DFT results

With DFT-r2SCAN, we obtain for ordered W0.5Mo0.5S2 [#187] (carriers: electrons, per-atom: 0.05) a superconducting temperature with 0.05 electrons per atom in r2SCAN of 9.6 K, a superconducting temperature by anisotropic theory with 0.05 electrons per atom in r2SCAN of 9.6 K, an electron-phonon coupling λ with 0.05 electrons per atom in r2SCAN of 0.84 and a logarithmic mean energy of the phonons that couple with 0.05 electrons per atom in r2SCAN of 16.1 meV.

With DFT-r2SCAN, we obtain for IrPtP4 [#61] an energy above competing phases of 16 meV/atom.

Calculations on MgZrTe2 [#194] with r2SCAN+rVV10 yield a magnetic moment of 0.00 μB/atom.

Calculations on Al8Si [#139] with r2SCAN, for the best-conducting or the mean polarisation yield an energy of the lowest plasmon for the best-conducting or the mean polarisation of 16.56 eV.

With DFT-r2SCAN, we obtain for Na2Ba2O [#194] a width of the clear window above the lowest plasmon of 0.48 eV, a width of the hyperbolic range of photon energy of 0.00 eV, a chroma C* of 6, a lightness L* of 78, a redness a* of 2 and a yellowness b* of 6.

Calculations on HgCdO2 [C2/m] with r2SCAN+rVV10 yield a formation energy of -0.89 eV/atom.

Calculations on Be2Nb2O7 [#15] with DFT-HSE06 yield a computed band gap of 4.31 eV.

Calculations on YTe2 [#71] with r2SCAN+rVV10 yield a density of 6.27 g/cm³, an energy above competing phases of 21 meV/atom, a cohesive energy of 4.51 eV/atom and a states at Fermi level of 0.31 per eV per atom.

Calculations on CuVO3 [#161] with r2SCAN+U yield a density of 5.37 g/cm³ and an energy above competing phases of 78 meV/atom.

With r2SCAN+rVV10, we obtain for Ge2AsTe [#166] a bulk modulus of 70 GPa.

With Boltzmann equation in PET-OMat, on a structure that the potential relaxed and DFT didn't, we obtain for CaCuPt2O6 [#65] (temperature: 300) (remark: without scattering by spins) a mean lattice thermal conductivity at 300 K by the Boltzmann equation in a learned potential of 28.16 W/(m K), a lattice thermal conductivity in its best direction at 300 K by the Boltzmann equation in a learned potential of 41.76 W/(m K), a lattice thermal conductivity in its worst direction at 300 K by the Boltzmann equation in a learned potential of 16.39 W/(m K), a ratio of the best direction's lattice thermal conductivity to the worst's at 300 K by the Boltzmann equation in a learned potential of 2.55, a mean lattice thermal conductivity with one isotope of each element at 300 K by the Boltzmann equation in a learned potential of 28.52 W/(m K) and a lattice thermal conductivity along a at 300 K by the Boltzmann equation in a learned potential of 26.34 W/(m K).

Calculations on Cu2Hg3Ga2S2Cl6 [#2] with HSEsol yield a computed least direct gap of 2.56 eV, a computed band gap with spin-orbit coupling of 2.60 eV, a density of 4.56 g/cm³ and an energy above competing phases of 33 meV/atom.

With DFT-r2SCAN, we obtain for Y2TeO6 [#150] a bulk modulus of 131 GPa.

With r2SCAN+U, we obtain for Be2Fe2GeSiO8 [R3] a shear modulus of 49 GPa and a Young's modulus of 132 GPa.

With DFT-r2SCAN, we obtain for the Ta9Ir8AuIn2Sn7 (001) surface [#119] a surface energy of 1.71 J/m2.

Calculations on MgTaNbO4 [#51] with DFT-HSE06 yield a volume of 11.1 Å³/atom.